Computed values

Interstitial As in beta-Si3N4 (space group P63/m) (charge +2, 1 unpaired electron) was studied in DFT-HSE06, where its separation between the arsenic atom and each of its 6 nearest nitrogen atoms equals 2.45 Å. B-site As (AsB) in c-BN (net charge +2 e) was studied in DFT-r2SCAN, where its separation between the arsenic atom and each of its 4 nearest nitrogen atoms equals 1.74 Å and its k_stretch(As–N) for the 4 nearest N atoms equals 26.9 eV/Å². Within DFT-r2SCAN, In-site As (AsIn) in w-InN (net charge +2 e) is found to have a separation between the arsenic atom and each of its 4 nearest nitrogen atoms of 1.86 Å and a k_stretch(As–N) for the 4 nearest N atoms of 10.1 eV/Å². Within DFT-HSE06, As on Ga's site in wurtzite GaN (space group P63mc) (charge +2) is found to have a separation between the arsenic atom and each of its 4 nearest nitrogen atoms of 1.83 Å and a k_stretch(As–N) for the 4 nearest N atoms of 13.4 eV/Å². Within DFT-HSE06, the As interstitial (Asᵢ) in wurtzite AlN (space group P6₃mc) (net charge -1 e) is found to have a d(As–N) to the closest N atom of 1.87 Å, a d(As–Al) to the closest Al atom of 2.21 Å and a d(As–Al) for the 2nd closest Al atom of 2.23 Å.